Simulation summary

Crystal	Space group	Case	Functional	Remark	Result
V2N	P-31m	Zr on V's site	DFT (r2SCAN)	not checked against measurements	defect formation energy of dissolved Zr, chemical potentials fixed by bulk Zr and bulk V 0.62 eV
baddeleyite-type HfO₂	-	Rhᵢ, charge 0, spin 1/2, about C1 symmetry, nucleus: Hf with 7 O at 2.13 to 2.26 Å and 1 Rh at 2.46 Å, 2.46 Å from the atom with the most spin	hybrid DFT (HSE06)	hardly checked against measurements for such a metal; this charge is never the stable one; the isotropic part lacks core polarization	¹⁷⁷Hf A-tensor eigenvalue of smallest magnitude -15.3 MHz; intermediate-magnitude principal value of the ¹⁷⁷Hf hyperfine tensor -15.5 MHz; largest-magnitude principal value of the ¹⁷⁷Hf hyperfine tensor -18.7 MHz
rutile TiO2	P42/mnm	Pd on Ti's site, charge -2, spin 1, about D2h symmetry, nucleus: Ti with 6 O at 1.86 to 2.03 Å, 3.53 Å from the atom with the most spin, mean of 4 alike	PBEsol on HSE06 geometries	hardly checked against measurements for such a metal; the orbital term is left out, and may be large	axial component of the ⁴⁷Ti hyperfine tensor, (A∥ − a_iso)/2 0.41 MHz
GaN(10-10), with one F on each top Ga and one H on each top N	-	etch step *Ga + *NH + HF(g) + NH3(g) → *Ga-F + *NH-H + NH3(g) (HF splitting its H-F bond over Ga and NH, with NH3 as the proton's relay), 0.99 nm² cell	HSE06-D3(BJ)//r2SCAN+rVV10	the product has a lower form	theoretical thin-slab E_gap incl. surface states after reaction and desorption of any volatile product 3.86 eV; slab HOMO energy vs. vacuum after reaction, with any gas-phase product removed -8.99 eV; slab LUMO energy vs. vacuum after reaction, with any gas-phase product removed -5.13 eV
4H-SiC	P6₃mc	Cᵢ-Si_C associate, 4H polytype, charge +1, spin 1/2, on the quasi-cubic site of C, about Cs symmetry, nucleus: C with 1 C at 1.43 Å and 3 Si at 1.81 to 1.85 Å, 1.43 Å from the atom with the most spin	PBEsol on HSE06 geometries	this charge is never the stable one	¹³C Fermi contact term a -9.03 MHz; dipolar ¹³C hyperfine coupling constant T (A∥ = a_iso + 2T) 7.06 MHz; site spin magnetisation (Voronoi-cell integration) 0.068 electrons
hydroxylated α-quartz SiO₂(10-10) with 7.6 vicinal silanols nm⁻²	-	etch step (*O)3SiF + HF(g) + NH3(g) → (*O)2SiF2 + *OH + NH3(g) (HF breaking the Si-O back bond, with NH3 as the proton's relay), computational cell spanning 1.31 nm² in the surface plane	r2SCAN+rVV10	not checked against measurements; a better way to the gas may need less; the reference surface relaxed to a lower form	E_des of the gaseous product 0.45 eV
In-Ga-Zn oxide (amorphous, 1:1:2 metal atomic ratio)	-	Zn atom (bonded to 5 O; to 4 O without the defect; 2.41 Å from the defect) at interstitial H (charge +1; as a hydroxyl; nearest metals Zn at 2.4 Å, Zn at 2.4 Å, Zn at 2.5 Å, In at 2.7 Å and Zn at 2.8 Å)	HSE06 on r2SCAN geometries	such values missed their lab check; a learned potential made the glass; includes a lasting rearrangement of the glass	⁶⁷Zn quadrupolar coupling constant C_Q -9.1 MHz
a-GaZnO (Ga:Zn = 1:2)	-	O atom (bonded to 1 Ga and 2 Zn; to 1 Ga and 3 Zn without the defect; 1.71 Å from the defect) at interstitial H (charge +1; as a hydroxyl; nearest metals Zn at 2.3 Å, Zn at 2.4 Å, Ga at 2.5 Å, Zn at 2.8 Å and Zn at 3.0 Å)	DFT (r2SCAN)	not checked against measurements; a learned potential made the glass; without the cell's charged background, about 0.2 eV higher per unit of positive charge; with the core hole its sign may differ	O 1s BE shift (initial state only) vs. mean O BE of the defect-free film -0.03 eV; initial-state oxygen 1s core-electron binding energy minus that of the same atom without the defect -0.15 eV
(111)-oriented silicon with hydrogen surface termination outside the reaction site	-	band of the antisymmetric Ge-H stretch of GeH3 bonded to Si (4 modes per cell) at the reacting site after the step Ge2H6(g) → GeH3* + GeH3* (at two neighbouring top atoms (bare Si and bare Si)), cell covering 1.2 square nanometres	r2SCAN+rVV10	the product may have lower forms	mean bond distance of the stretching bonds 1.530 angstrom; Cartesian IFC between the bonded atoms in the bond direction 15.6 eV/Å²
Hf(NEtMe)4 adsorbed on bare bixbyite Y2O3(111)	-	molecular adsorption, coverage 0.52 nm⁻²	r2SCAN+rVV10	not checked against measurements	adsorption energy (negative if bound) -3.28 eV
the reaction Ru(MeCp)2* + O* → Ru(cyclo[C(CH2)CHCHCHCH])(MeCp)* + OH* on Ru(0001) precovered with 7.5 O per nm²	-	1.59 nm² cell	harmonic transition-state theory on r2SCAN+rVV10//rev-vdW-DF2	the same calculation in rev-vdW-DF2 missed its lab check on clean surfaces' barriers; may be too fast, as any rise to the separated fragments isn't counted	log10 of the forward rate constant in site⁻¹ s⁻¹ at 200 °C and unit coverages -4.2; log10 of the forward rate constant in site⁻¹ s⁻¹ at 300 °C and unit coverages -1.2; log10 of the forward rate constant in site⁻¹ s⁻¹ at 400 °C and unit coverages 1.0
interstitial C beneath the TiN(100) surface	-	C areal density 1.4 nm⁻², energetically preferred site in the top 2.15 Å of the solid	BEEF-vdW on rescaled rev-vdW-DF2 geometries	the same calculation in rev-vdW-DF2 missed its lab check on pure metals; a host atom moved far off its site	E_abs (C reference: CH₄(g) − 2 H₂(g), exothermic if < 0) 2.65 eV
HCHO(a) → HCO(a) + H(a) on the Mo(110) surface with a preadsorbed fluorine density of 10.7 atoms/nm²	-	1.12 nm² of surface per periodic cell	RPBE//rev-vdW-DF2	the layer rearranges into a higher form than its reference, and a lower one may exist; the layer has a lower arrangement that the search missed	E_TS − E_IS, with the adsorbed reactant as initial state 0.49 eV; reverse activation barrier from the separately adsorbed products 0.94 eV
Y/P co-doped tetragonal HfO₂ (P42/nmc) with 6.25% Y and 6.25% P on the cation sites	-	fully relaxed, single Hf₂₈Y₂P₂O₆₄ SQS	DFT-LDA	the same calculation in r2SCAN+rVV10 missed its lab check; the tetragonal cell is distorted, and is tetragonal only on average	ΔE relative to the polar Pca2_1 phase -98.2 meV per formula unit
InAlP2	P-4m2	interstitial As	r2SCAN with HSE06 band edges	a lower state may be missing; a charge may not be stable; a further charge may be stable	upper limit of the stable charge-state range 3 e
the aqueous cleavage of the Si-Ge bond of Si(OH)F2-GeH3 (a cluster model of SiGe) by HF	-	3 further explicit waters, etchant at 1 mol/L, associative path	r2SCAN-D4/SMD//B3LYP-D4	this method missed its lab check; the change with temperature is unreliable; ωB97M-V's barriers for Ge and SiGe are far above those from measured etch rates	decadic logarithm of the Eyring–Polanyi rate per bond in s⁻¹ at 80 °C with etchant at 1 mol dm⁻³ 1.9
TiAlN2	I41/amd	I trapped at a vacancy of Al, I next to 6 N and 1 Ti, one Ti atom moved from its own site to a site of Al	DFT (r2SCAN)	-	minimum I-N distance 2.05 angstrom; minimum I-Ti distance 2.53 angstrom; d(I–V_Ti) with the vacancy at the nearest ideal Ti site 0.51 angstrom
α-Al₂O₃(0001) slab with O exchanged for 2 Cl at a density of 2.9 per nm², starting from the clean surface	-	recoil ejection of AlCl from the surface, kick along the outward normal to the group fragment of 1 Al and 1 Cl as a whole, which has 2 Al-O and 2 Al-Cl bonds to the surface and whose Al lies 1.64 Å below the highest atom, 1.37 nm² cell at 0 K	DFT (r2SCAN)	on a coarse k-mesh that may miss the band edges	theoretical pre-kick E_gap of the slab 4.47 eV
Ir	Fm-3m	(13 11 -1) surface, miscut from (110), without reconstruction	r2SCAN+rVV10 on rescaled PBEsol geometries	not checked against measurements	surface energy 3.6 J/m^2
reaction chd* → cyclo[CH₂CHCHCHCHCH]* + H* on Rh(111) precovered with 3.0 CH₂CHCH₂ per nm²	-	1.01 nm² cell, chd: 1,3-cyclohexadiene	harmonic transition-state theory on r2SCAN+rVV10//rev-vdW-DF2	the same calculation in rev-vdW-DF2 missed its lab check on clean surfaces' barriers; the barrier may be too high, as the path starts above the reactants' lowest state; the layer rearranges into a higher form than its reference, and a lower one may exist; any barrier to entering the layer is left out; the slab's lower magnetic state isn't used; may be too fast, as any rise to the separated fragments isn't counted	log10(s_r) at 300 °C, with s_r the reactive sticking coefficient without blocking by the layer 0.0
bare Ni(111)	-	ordered monolayer of the carboxylic acid C13H26O2 (R-COOH → RCOO* + ½ H2, R = dodecyl), 4.81 molecules per nm², 1 per cell	BEEF-vdW on rev-vdW-DF2 geometries	not checked against measurements	energy change per molecule on reaction of the gas with the uncoated surface (negative if energy is released) -1.36 eV; work function of the surface without the monolayer 5.28 eV
alpha-Ga₂O₃	-	Cr_Ga, charge q = 0, 2S = 3, direction-averaged	HSE06 (partly with r2SCAN force constants) + T-matrix and Boltzmann transport	the same calculation in r2SCAN missed its lab check; leaves out scattering by the defect's spin or reorientation	κ_ph (T = 300 K, n_def = 1 × 10¹⁷ cm⁻³) 14.7 W/m-K; lattice component of the thermal conductivity at 300 K with 1 × 10¹⁸ defects per cm³ 14.7 W/m-K; lattice thermal conductivity at 300 K for a defect concentration of 1 × 10¹⁹ cm⁻³ 14.7 W/m-K; lattice heat conductivity for 1 × 10²⁰ defects per cubic centimetre at 300 K 14.4 W/m-K; lattice thermal conductivity at 300 K for a defect concentration of 1 × 10²¹ cm⁻³ 12.7 W/m-K
Hf-doped α-Ga₂O₃ (R-3c) with 6.25% of the Ga sites substituted (2.6×10²¹ cm⁻³)	-	neutral dopants arranged periodically, fixed undoped r2SCAN cell, without spin-orbit interaction	TASK on r2SCAN geometries	the same calculation in HSE06 missed its lab check	Drude effective mass of the dopant-free host with as many conduction electrons, modelled with rigid bands 0.539 m0; ħω_p (unscreened, undoped host in the RBA, equal electron density) 2.57 eV
ordered Hf₀.₅Zr₀.₅O₂	Pc	Va_Zr-Ta_Hf associate, polar orthorhombic phase, Hf and Zr in alternate (001) planes, charge -3, atom: O with 1 Hf at 1.97 Å and 1 Zr at 1.97 Å, 2.2 Å from the defect	DFT (r2SCAN)	-	ground-state Bader charge of O -1.21 e; Bader charge difference Δq of O (defective minus pristine crystal) 0.11 e
NbCl₅* + H* → NbCl₄* + HCl* step on Si-terminated NbSi₂(10-12) bearing a H precoverage of 9.8 atoms per nm²	-	1.53 nm² of surface per periodic cell	harmonic transition-state theory on r2SCAN+rVV10//rev-vdW-DF2	the same calculation in rev-vdW-DF2 missed its lab check on clean surfaces' barriers; the surface itself rearranges; the layer rearranges into a higher form than its reference, and a lower one may exist; may be too fast, as any rise to the separated fragments isn't counted	log10 of the forward rate constant in site⁻¹ s⁻¹ at 200 °C and unit coverages -4.4; log10 of the forward rate constant in site⁻¹ s⁻¹ at 300 °C and unit coverages -1.2; log10 of the forward rate constant in site⁻¹ s⁻¹ at 400 °C and unit coverages 1.0
zinc-blende ZnS	F-43m	Ga_Zn	DFT (r2SCAN)	-	unpaired-electron count n_unp at a net charge of +1 0.0; unpaired-electron count n_unp at a net charge of 0 1; unpaired-electron count n_unp at a net charge of -1 0.0
H₂* + Cl* → HCl* + H* on an Si/Ti-terminated Ti₅Si₃(0001) slab	-	-	RPBE//rev-vdW-DF2	the program warned about an electronic state; only an estimate, as no saddle converged	E_a relative to separately adsorbed reactants 1.42 eV
ZnSe (space group F-43m) doped with 3.4×10²⁰ cm⁻³ In occupying 1.56% of the Zn sublattice	-	neutral dopants arranged periodically, fixed undoped r2SCAN cell, without spin-orbit interaction	DFT (r2SCAN)	not checked against measurements; one dopant per cell can't show mixed charge states	number of free electrons per dopant atom 1
a C dangling bond (backed by three Si) with added OH near the interface of Al2O3 on 4H-SiC(0001)	-	1.0 Å into the 4H-SiC from interface 2, the C face, (000-1), of 4H-SiC against Al2O3	HISS	one site in one model; the site was built around H, so may be tight; a lower structure may be missing; includes a wider rearrangement of the stack; involves a charge that breaks a bond of the interface's own; its depth differs with its charge; not checked against measurements	binding energy (positive if bound) relative to a free OH radical, charge -1 before and after 2.96 eV; binding energy (positive if bound) relative to a free OH radical (Fermi level at mid-gap of 4H-SiC) 4.43 eV
hexagonal GeO₂	-	Y_Ge-F_O associate, charge +1, spin 1/2, about C1 symmetry, nucleus: Ge with 4 O at 1.73 to 1.74 Å, 4.41 Å from the atom with the most spin	PBEsol on HSE06 geometries	the isotropic part lacks core polarization	isotropic ⁷³Ge hyperfine constant 1.20 MHz; uniaxial part (A∥ − A_iso)/2 of the Ge-73 hyperfine tensor -0.03 MHz
vitreous HfAl₂O₅	-	reaction Hf-O + NH3 → Hf-NH2 + H-O of one molecule with one Hf-O bond, one typical site: 2.07 Å bond, attacked Hf with 7 O neighbors, leaving O with 1 Al and 2 Hf neighbors, angles to the bond 109° and 114°	r2SCAN+rVV10	this method missed its lab check on reaction energies; a learned potential made the glass; other bonds change too; the search is unsure in glasses with a metal; the molecule splits at another bond first; the attacked bond doesn't fully break	reaction energy ΔE referenced to the isolated molecule and the bare glass, negative if favorable 1.82 eV
amorphous In-Ga-Zn oxide (In:Ga:Zn = 3:1:1)	-	O atom (neighbours Zn at 1.84 Å (which has 4 O), Ga at 1.87 Å (4 O), In at 2.16 Å (6 O); 2.16 Å from the defect) at an O vacancy (charge +2; the missing O was bonded to 1 In, 1 Ga and 1 Zn; nearest metals In at 2.1 Å, Ga at 2.1 Å, Zn at 2.4 Å, In at 3.2 Å and Ga at 3.3 Å)	r2SCAN with half a core hole	such values missed their lab check; a learned potential made the glass	oxygen K-edge absorption threshold shift ΔE relative to the same atom in the absence of the defect -0.05 eV; O K-edge XAS centroid shift vs. the same atom in the defect-free structure -0.06 eV